Simulation summary

HSE06 ΔSCF on r2SCAN+rVV10 geometries predicts that a surface Hf atom (bonded to 5 O and F, and to F of the adsorbate; 3.2 Å below the adsorbate-free surface's top heavy atom; one of 2 alike) beside reacted XeF2 (split into Xe (with no bond to the surface) and 2 × F (on Hf)) on amorphous HfO₂ bearing 6.7 fluorine atoms per square nanometer (θ = 0.84 nm⁻²) (remark: its lab check passed, but had no case like this; one small patch, and a learned potential made the glass; the surface is metastable, as it has a lower form; other products may be lower; less sure for a transition metal in a compound) has a Hf 4f7/2 relative binding energy (substrate line set to zero) of 0.43 eV.
RPBE//r2SCAN+rVV10 predicts that the etch step *GaCl2 + *N + HF(g) + HF(g) → *GaCl2-F + *N-H + HF(g), where F is shared with Ga and Ga (HF splitting its H-F bond over GaCl2 and N, with a second HF as the proton's relay) on GaN(0001) at θ(Cl) = 0.75 ML with respect to top-layer Ga (lateral cell area of 1.05 nm²) (remark: not checked against measurements; a higher saddle may lie on the way; other bonds change too; the polar slab has an unscreened field; the product isn't quite the equation's; the saddle covers only a later part of the step; the saddle covers only part of the step) has an activation energy of the reverse reaction, measured from an intermediate of 0.79 eV.
r2SCAN with a full core hole predicts that an O atom (neighbours Zn at 1.99 Å (which has 4 O), Zn at 2.02 Å (4 O), Zn at 2.02 Å (4 O), In at 2.21 Å (5 O); 2.44 Å from the defect) at an O vacancy (charge +2; the missing O was bonded to 2 In and 2 Zn; nearest metals Zn at 2.0 Å, In at 2.4 Å, Zn at 2.6 Å, In at 2.9 Å and Zn at 3.3 Å) in a-InZnO (In:Zn = 1:5) (broadened by 1 eV, energy scale aligned to the experimental peak of ZnO) (remark: such values missed their lab check; a learned potential made the glass) has an O K-edge XANES onset energy at σ = 0.25 Mb of 531.15 eV, a centroid energy of the O K-edge absorption spectrum between 528 and 548 eV of 538.55 eV, an O K-edge XANES peak energy (peak 1 of 4) of 532.1 eV, an O K-edge photoabsorption peak location (no. 2 of 4) of 534.7 eV, an O K-edge XANES peak position (peak 3 of 4) of 539.2 eV and an O K-edge XANES peak energy (peak 4 of 4) of 546.5 eV.
transition-state theory on r2SCAN+rVV10 predicts that an individual vanadium adatom on the surface of monolayer 1T-ZrS₂ (remark: this method missed its lab check on barriers; may depend on the cell and k-mesh) has a Γ_hop per path in the easiest direction at 25 °C of 0.041 s⁻¹, a Γ_hop per path in the easiest direction at 100 °C of 28 s⁻¹, a Γ_hop per path in the easiest direction at 250 °C of 49000 s⁻¹ and a Γ_hop per path in the easiest direction at 400 °C of 3.1e+06 s⁻¹.